| Formula | Theory | Remark | Log10 of the forward rate constant in s⁻¹ (200 °C, per site at unit coverages) | Log10 of the forward rate constant in s⁻¹ (300 °C, per site at unit coverages) | Log10 of the forward rate constant in s⁻¹ (400 °C, per site at unit coverages) | Log10 of the backward rate constant in s⁻¹ (300 °C, per site at unit coverages) |
|---|---|---|---|---|---|---|
| conversion of adsorbed MoO(OH) and adsorbed hydrogen into adsorbed MoO and adsorbed H₂O on Mo(321) | harmonic transition-state theory on r²SCAN+rVV10//rev-vdW-DF2 | the same calculation in rev-vdW-DF2 missed its lab check on barriers; only an estimate, as no saddle converged | -3.2 | -0.3 | 1.6 | 11.3 |
| reaction of adsorbed Cp with adsorbed atomic O to form adsorbed cyclo[CCHCHCHCH] and adsorbed OH on Ru(101̄5) | harmonic transition-state theory on r²SCAN+rVV10//rev-vdW-DF2 | the same calculation in rev-vdW-DF2 missed its lab check on barriers | -0.8 | 1.7 | 3.4 | 0.7 |